Calculated properties

- half-Heusler magnesium silver antimonide: r2SCAN volumetric mass density 6.12 g/cm3, ΔE vs. competing phases 20 meV per atom, cohesive energy per atom 2.64 eV per atom, density of states at the Fermi level 0.12 per eV per atom
- BiSbTe4 (space group P3m1), (10-16) facet: r2SCAN surface energy per unit area 0.27 J/m2